[BEEF-vdW] ZnCdC2N4 (R-3m), 1 + 1 superlattice (remark: doubtful): harmonic mean of the directional hole effective masses = 0.778 m_e
[DFT-LDA] BrClIn₂ (Pmmm, no. 47), 3/3 superlattice (remark: doubtful): harmonic mean of the directional hole effective masses = 0.238 m_e
[PBEsol+SOC] HfZrO4 (Pm), 1 + 1 superlattice (remark: doubtful): harmonic mean of the directional hole effective masses = 2.075 m_e
[DFT (PBEsol)] CuPRb₂ (Cmcm, no. 63): harmonic mean of the directional hole effective masses = 1.510 m_e
[DFT-LDA] BaCaMg4Sb4 (Cmmm), 1 + 1 superlattice (remark: doubtful: the gap is so narrow that the bands may be inverted): harmonic mean of the directional hole effective masses = 0.344 m_e
[HSE06 hybrid DFT] Al₂LaO₆Y (P4/mmm, no. 123), 2/2 superlattice: harmonic mean of the directional hole effective masses = 0.941 m_e, median photon energy hν for optical transitions = 11.04 eV
[r2SCAN meta-GGA] SbTeSe (C2/m): harmonic mean of the directional hole effective masses = 0.433 m_e
[rVV10] zinc carbodiimide (ZnCN₂) (R-3m, no. 166) (remark: doubtful): harmonic mean of the directional hole effective masses = 0.906 m_e
[PBEsol+D3(BJ)] zinc-blende ZnS (F-43m): harmonic mean of the directional hole effective masses = 0.358 m_e [measured: hole mass 0.59 m_e (zincblende, 300 K)]
[DFT-LDA] β-C₂CuRb (remark: doubtful): harmonic mean of the directional hole effective masses = 1.087 m_e
[r2SCAN meta-GGA] SrY2Se2S2 (P2/m), 1 + 1 superlattice (remark: doubtful): harmonic mean of the directional hole effective masses = 0.608 m_e
[r²SCAN+rVV10] Br₆CdCs₂Mn (P-3m1, no. 164), 1/1 superlattice (remark: doubtful): harmonic mean of the directional hole effective masses = 1.483 m_e
[DFT (PBEsol)] Hg₂MgS₂Se₄Zn₃ (Cm, no. 8): harmonic mean of the directional hole effective masses = 0.179 m_e
[rSCAN] Cu₂O₂Sr (I4₁/amd, no. 141): harmonic mean of the directional hole effective masses = 0.805 m_e
[r2SCAN meta-GGA] As₂Fe₃Ti₂ (R3m, no. 160): harmonic mean of the directional hole effective masses = 0.675 m_e
[DFT (PBEsol)] GeLi₂Lu₂Pd₂Si (R3m, no. 160), 2/2 superlattice: harmonic mean of the directional hole effective masses = 0.243 m_e
[r2SCAN meta-GGA] Mg₄SSe₃ (I-42m, no. 121) (remark: doubtful): harmonic mean of the directional hole effective masses = 0.618 m_e
[optB88-vdW] Hg2Mg4S2Te3Se (Cm): harmonic mean of the directional hole effective masses = 0.201 m_e
[SCAN+rVV10] Cd₅Se₂Te₄Zn (P3m1, no. 156): harmonic mean of the directional hole effective masses = 0.230 m_e
[r2SCAN meta-GGA] K4Sn2Ge2As2SbP (Pm), 2 + 2 superlattice: harmonic mean of the directional hole effective masses = 0.422 m_e
[r2SCAN meta-GGA] CsFrH₂Pt (I4mm, no. 107), 1/1 superlattice (remark: doubtful): harmonic mean of the directional hole effective masses = 2.671 m_e
[r2SCAN meta-GGA] indium(II) selenide (InSe) (Pnnm, no. 58): harmonic mean of the directional hole effective masses = 0.488 m_e, median photon energy hν for optical transitions = 3.816 eV [measured: InSe (hexagonal): hole mass 0.5 m_e (in the basal plane)]
[r2SCAN meta-GGA] SrZrN2 (R-3m): harmonic mean of the directional hole effective masses = 0.425 m_e
[r2SCAN meta-GGA] Ag2SiTeSe2 (Cmc21) (remark: doubtful): harmonic mean of the directional hole effective masses = 0.593 m_e
[r2SCAN meta-GGA] CaMgP₄Pb₂ (I-4, no. 82), 3/3 superlattice: harmonic mean of the directional hole effective masses = 0.442 m_e
[DFT (PBEsol)] zircon-type lanthanum orthovanadate (remark: doubtful): harmonic mean of the directional hole effective masses = 1.481 m_e
[r2SCAN meta-GGA] CaMg2S3 (P-3m1): harmonic mean of the directional hole effective masses = 0.554 m_e
[r²SCAN+D3(BJ)] AlGa₂SbSe₄Te₂ (R3m, no. 160), 1/1 superlattice (remark: doubtful: the gap is so narrow that the bands may be inverted): harmonic mean of the directional hole effective masses = 0.848 m_e
[DFT (PBEsol)] Se₄SrY₂ (P2/m, no. 10): harmonic mean of the directional hole effective masses = 0.462 m_e
[GLLB-SC] chalcopyrite magnesium germanium diarsenide: harmonic mean of the directional hole effective masses = 0.215 m_e
[r²SCAN+rVV10] alpha-PtO2 (P-3m1): harmonic mean of the directional hole effective masses = 2.288 m_e
[HSE06 hybrid DFT] Sr2CeZrN4 (P2/c), 2 + 2 superlattice: harmonic mean of the directional hole effective masses = 0.727 m_e